{"formula": "RuTa5", "sg": "C2/m, #12", "xc": "OFR2", "remark": "doubtful: it includes the strain energy of another functional's geometry", "enthalpy of formation [eV per atom]": -0.20}
{"formula": "δ-Al3Pd2", "case": "Ge on the Pd site (GePd), doped with 8.33% germanium", "xc": "HISS", "DOS within ~0.4 eV of E_F [states/eV per atom]": 0.153}
{"formula": "Ti3HfS2Se4Te2", "sg": "Cm, #8", "xc": "r2SCAN+D3(BJ)", "remark": "doubtful", "DOS within ~0.4 eV of E_F [states/eV per atom]": 0.289}
{"formula": "Z-phase CrNbN(110) surface", "case": "10.6 Å thick", "xc": "DFT-r2SCAN", "γ_surf [J/m2]": 2.23}
{"formula": "NbFr2SeBr5(100) surface", "sg": "I4mm, #107", "case": "15.1 Å thick", "xc": "TM", "computed VBM–CBM gap [eV]": 1.47}
{"formula": "Co2NiPd2Si10", "sg": "Immm", "xc": "WC", "remark": "doubtful: it includes the strain energy of another functional's geometry", "enthalpy of formation [eV per atom]": -0.42}
{"formula": "IrZrScMg(110) surface", "sg": "F-43m, #216", "case": "18.8 Å thick", "xc": "DFT-r2SCAN", "average nearest-neighbor distance [Å]": 2.731, "height difference between the highest and lowest nuclei in the film [Å]": 19.62, "shortest interatomic contact [Å]": 2.592}
{"formula": "AlTi4C3", "sg": "P6_3/mmc, #194", "case": "B on the C site (BC) (site 1 of 2), doped with 5.56% boron", "xc": "r2SCAN+D3(BJ)", "DOS within ~0.4 eV of E_F [states/eV per atom]": 0.271}
{"formula": "HgPb5Te6", "sg": "C2/m, #12", "case": "S on the Te site (STe) (site 1 of 2), 1/24 substitution", "xc": "GAM", "remark": "doubtful: it includes the strain energy of another functional's geometry", "substitution energy E_sub [eV]": -0.29}
{"formula": "cinnabar-type mercury(II) selenide", "sg": "P3_221, #154", "case": "Ir on the Hg site (IrHg), 1/12 substitution", "xc": "HSE06+D3(BJ)", "remark": "doubtful: it includes the strain energy of another functional's geometry", "substitution energy E_sub [eV]": 1.37}
{"formula": "Mg2SrAs2(11-20) surface", "sg": "P-3m1, #164", "case": "17.6 Å thick", "xc": "HISS", "E_vac − E_CBM [eV]": 2.57}
{"formula": "Si4GeSn3", "sg": "P3m1, #156", "case": "In on the Sn site (InSn) (site 1 of 3), doped with 16.7% indium", "xc": "DFT-PBEsol", "DOS within ~0.4 eV of E_F [states/eV per atom]": 0.153}